{"formula": "Ti3Si4C7", "sg": "R3m", "case": "+2% biaxial strain in the (10-10) plane, other dimensions held", "xc": "DD-r2SCANH", "calculated band gap [eV]": 1.29}
{"formula": "Li2TiF6", "sg": "P-31m", "xc": "HSE06", "calculated band gap [eV]": 6.95}
{"formula": "HgAl2PbBr4", "sg": "C2/m, no. 12", "xc": "BEEF-vdW", "calculated band gap [eV]": 0.00}
{"formula": "Cs2MgZnSTe2", "sg": "Cm", "xc": "DSH+SOC", "calculated band gap [eV]": 3.64}
{"formula": "CdSnTeO6", "sg": "P312, no. 149", "xc": "r2SCAN0", "calculated band gap [eV]": 4.60}
{"formula": "Ag5Li", "sg": "Pmmm", "case": "on the lattice of Ag5Cu", "xc": "PBEsol", "calculated band gap [eV]": 0.00}
{"formula": "Ba2CrSbO6", "sg": "Fm-3m", "case": "+1.5% biaxial strain in the (111) plane", "xc": "PBE0", "calculated band gap [eV]": 3.43}
{"formula": "Pt5Ni", "sg": "Amm2, no. 38", "xc": "optPBE-vdW", "calculated band gap [eV]": 0.00}
{"formula": "Y2LuAlO", "sg": "P4/mmm", "case": "at 15 GPa", "xc": "TASK", "calculated band gap [eV]": 0.00}
{"formula": "MgCd4ZnO6", "sg": "Pm, no. 6", "xc": "PBEsol", "calculated band gap [eV]": 0.58}
{"formula": "ordered In0.5Al0.5P", "sg": "P-4m2, no. 115", "case": "biaxial ε∥ = -1.5%, (100) plane", "measured": "In0.5Al0.5P (alloy, F-43m): smallest direct gap = 2.61 eV (film, 6e+17 carriers per cm³, p-type cladding layer in laser structure, photoreflectance)", "xc": "HSE06", "calculated band gap [eV]": 1.96}
{"formula": "Y4Co2Pt2BC", "sg": "I4/mmm, no. 139", "xc": "PBEsol", "calculated band gap [eV]": 0.00}
{"formula": "BaCa2SrTaNbO9", "sg": "P3m1, no. 156", "xc": "r2SCAN", "calculated band gap [eV]": 3.73}
{"formula": "TaV2SiC4", "sg": "P3m1, no. 156", "case": "biaxial ε∥ = -2%, (10-10) plane", "xc": "HISS", "calculated band gap [eV]": 0.00}
{"formula": "KOsF6", "sg": "R-3", "xc": "r2SCANh", "calculated band gap [eV]": 3.23}
{"formula": "SrNiSi", "sg": "P4/nmm, no. 129", "case": "biaxial ε∥ = +1%, (001) plane", "xc": "HSE06", "calculated band gap [eV]": 0.00}